ordered GeSe₀.₅Te₀.₅(010) slab (Cm), 10.1 Å film
functional: CHGNet 0.3.0 (machine-learned potential)
surface energy γ: 0.2 J/m^2

tetragonal HfO₂(100) slab, 5.4 Å film
functional: PBE
VBM depth below vacuum: 4.8 eV

O3-type CrNaS₂(11-20) slab, 5.3 Å film
functional: BLYP
remark: doubtful: it includes the strain energy of another functional's geometry
surface energy γ: 0.7 J/m^2

Fe, (001)-cut slab, about 13 Å thick
functional: PBE
magnetic moment: 2.4 μB per atom

MoSeTe (C2/m), sheet, 1 layer
functional: rev-vdW-DF2
theoretical smallest direct gap: 1.157 eV

rutile VO₂(100) slab (P4₂/mnm), 11.3 Å film
functional: LDA
surface energy γ: 1.0 J/m^2

NbTiSi₄ (F222)
functional: PET-OMAD-S (machine-learned potential)
lowest optical phonon frequency at Γ (imaginary shown as negative): 177.8 cm⁻¹

ordered In₀.₅Ga₀.₅Se (R3m)
functional: PET-MAD-S 1.6+D3(BJ) (machine-learned potential)
shear modulus (VRH average): 17.78 GPa
Young's modulus E in the Hill approximation: 44.69 GPa
elastic stiffness c11: 80.92 GPa
elastic stiffness c12: 23.51 GPa
elastic stiffness c13: 12.41 GPa
elastic stiffness c33: 38.64 GPa